crystal, symmetry, system, theory, remark, result
monoclinic Sr2NbN3, C2/c, mobile holes (h⁺), HSE06 with spin–orbit coupling, -, S at carrier concentration 1e+18 cm⁻³ and T = 300 K 647 μV K⁻¹; S at carrier concentration 1e+19 cm⁻³ and T = 300 K 450 μV K⁻¹; S at carrier concentration 1e+20 cm⁻³ and T = 300 K 260 μV K⁻¹; S at carrier concentration 1e+21 cm⁻³ and T = 300 K 102 μV K⁻¹
cubic In3GaP4, P-43m, conduction-band electrons, HSE06 with spin–orbit coupling, -, S at carrier concentration 1e+18 cm⁻³ and T = 300 K -204 μV K⁻¹; S at carrier concentration 1e+19 cm⁻³ and T = 300 K -68 μV K⁻¹; S at carrier concentration 1e+20 cm⁻³ and T = 300 K -35 μV K⁻¹
low-temperature GeS2, Fdd2, conduction-band electrons, HSE06 with spin–orbit coupling, -, S at carrier concentration 1e+18 cm⁻³ and T = 300 K -621 μV K⁻¹; S at carrier concentration 1e+19 cm⁻³ and T = 300 K -423 μV K⁻¹; S at carrier concentration 1e+20 cm⁻³ and T = 300 K -229 μV K⁻¹; S at carrier concentration 1e+21 cm⁻³ and T = 300 K -66 μV K⁻¹
cubic Mg6HfS8, Fm-3m, conduction-band electrons, r2SCAN with spin–orbit coupling, -, S at carrier concentration 1e+18 cm⁻³ and T = 300 K -667 μV K⁻¹; S at carrier concentration 1e+19 cm⁻³ and T = 300 K -469 μV K⁻¹; S at carrier concentration 1e+20 cm⁻³ and T = 300 K -272 μV K⁻¹; S at carrier concentration 1e+21 cm⁻³ and T = 300 K -86 μV K⁻¹
Sc3TaO7, C2221, electrons, r2SCAN with spin–orbit coupling, -, S at carrier concentration 1e+18 cm⁻³ and T = 300 K -609 μV K⁻¹; S at carrier concentration 1e+19 cm⁻³ and T = 300 K -412 μV K⁻¹; S at carrier concentration 1e+20 cm⁻³ and T = 300 K -229 μV K⁻¹; S at carrier concentration 1e+21 cm⁻³ and T = 300 K -101 μV K⁻¹
monoclinic Ga3BN4, Cm, conduction-band electrons, HSE06 with spin–orbit coupling, -, S at carrier concentration 1e+18 cm⁻³ and T = 300 K -337 μV K⁻¹; S at carrier concentration 1e+19 cm⁻³ and T = 300 K -155 μV K⁻¹; S at carrier concentration 1e+20 cm⁻³ and T = 300 K -43 μV K⁻¹
mazorite (Ba3(PO4)2), -, mobile holes (h⁺), r2SCAN with spin–orbit coupling, -, S at carrier concentration 1e+18 cm⁻³ and T = 300 K 683 μV K⁻¹; S at carrier concentration 1e+19 cm⁻³ and T = 300 K 486 μV K⁻¹; S at carrier concentration 1e+20 cm⁻³ and T = 300 K 294 μV K⁻¹; S at carrier concentration 1e+21 cm⁻³ and T = 300 K 136 μV K⁻¹
Y3ScO6, Cmc21, holes, HSE06 with spin–orbit coupling, -, S at carrier concentration 1e+18 cm⁻³ and T = 300 K 673 μV K⁻¹; S at carrier concentration 1e+19 cm⁻³ and T = 300 K 475 μV K⁻¹; S at carrier concentration 1e+20 cm⁻³ and T = 300 K 276 μV K⁻¹; S at carrier concentration 1e+21 cm⁻³ and T = 300 K 81 μV K⁻¹
Rb2PtF6, P-3m1, electrons, HSE06 with spin–orbit coupling, "The electrons are so heavy that they may hop rather than move in bands, which the calculation assumes", S at carrier concentration 1e+18 cm⁻³ and T = 300 K -788 μV K⁻¹; S at carrier concentration 1e+19 cm⁻³ and T = 300 K -589 μV K⁻¹; S at carrier concentration 1e+20 cm⁻³ and T = 300 K -391 μV K⁻¹; S at carrier concentration 1e+21 cm⁻³ and T = 300 K -191 μV K⁻¹
triclinic ZnSnF4, P-1, conduction-band electrons, r2SCAN with spin–orbit coupling, -, S at carrier concentration 1e+18 cm⁻³ and T = 300 K -453 μV K⁻¹; S at carrier concentration 1e+19 cm⁻³ and T = 300 K -258 μV K⁻¹; S at carrier concentration 1e+20 cm⁻³ and T = 300 K -94 μV K⁻¹; S at carrier concentration 1e+21 cm⁻³ and T = 300 K -32 μV K⁻¹
trigonal Mg2TeSe, P3m1, mobile holes (h⁺), r2SCAN with spin–orbit coupling, -, S at carrier concentration 1e+18 cm⁻³ and T = 300 K 498 μV K⁻¹; S at carrier concentration 1e+19 cm⁻³ and T = 300 K 303 μV K⁻¹; S at carrier concentration 1e+20 cm⁻³ and T = 300 K 123 μV K⁻¹; S at carrier concentration 1e+21 cm⁻³ and T = 300 K 25 μV K⁻¹
trigonal SnP3O9, P312, mobile holes (h⁺), r2SCAN with spin–orbit coupling, "The holes are so heavy that they may hop rather than move in bands, which the calculation assumes", S at carrier concentration 1e+18 cm⁻³ and T = 300 K 732 μV K⁻¹; S at carrier concentration 1e+19 cm⁻³ and T = 300 K 534 μV K⁻¹; S at carrier concentration 1e+20 cm⁻³ and T = 300 K 334 μV K⁻¹; S at carrier concentration 1e+21 cm⁻³ and T = 300 K 117 μV K⁻¹
monoclinic SiAs, C2/m, mobile holes (h⁺), r2SCAN with spin–orbit coupling, "The undoped crystal's own electrons and holes change the coefficient by 10 μV/K or more up to 10¹⁸ per cm³ at 900 K, and the second set's often at heavier doping and lower temperature too. Those values hang on the gap, and on giving electrons and holes the same relaxation time. r2SCAN usually makes a gap too narrow. HSE06 gives these bands a gap of 1.51 eV", S at carrier concentration 1e+18 cm⁻³ and T = 300 K 552 μV K⁻¹; S at carrier concentration 1e+19 cm⁻³ and T = 300 K 353 μV K⁻¹; S at carrier concentration 1e+20 cm⁻³ and T = 300 K 154 μV K⁻¹; S at carrier concentration 1e+21 cm⁻³ and T = 300 K 16 μV K⁻¹
rhombohedral MgCdSeS, R3m, conduction-band electrons, r2SCAN with spin–orbit coupling, -, S at carrier concentration 1e+18 cm⁻³ and T = 300 K -278 μV K⁻¹; S at carrier concentration 1e+19 cm⁻³ and T = 300 K -110 μV K⁻¹; S at carrier concentration 1e+20 cm⁻³ and T = 300 K -29 μV K⁻¹
SrCuSF, P4/nmm, electrons, r2SCAN with spin–orbit coupling, -, S at carrier concentration 1e+18 cm⁻³ and T = 300 K -363 μV K⁻¹; S at carrier concentration 1e+19 cm⁻³ and T = 300 K -177 μV K⁻¹; S at carrier concentration 1e+20 cm⁻³ and T = 300 K -52 μV K⁻¹
orthorhombic Ba3AlP3, Cmce, conduction-band electrons, r2SCAN with spin–orbit coupling, "The undoped crystal's own electrons and holes change the coefficient by 10 μV/K or more up to 10¹⁸ per cm³ at 900 K, and the second set's often at heavier doping and lower temperature too. Those values hang on the gap, and on giving electrons and holes the same relaxation time. r2SCAN usually makes a gap too narrow. HSE06 gives these bands a gap of 1.31 eV", S at carrier concentration 1e+18 cm⁻³ and T = 300 K -466 μV K⁻¹; S at carrier concentration 1e+19 cm⁻³ and T = 300 K -271 μV K⁻¹; S at carrier concentration 1e+20 cm⁻³ and T = 300 K -105 μV K⁻¹; S at carrier concentration 1e+21 cm⁻³ and T = 300 K -27 μV K⁻¹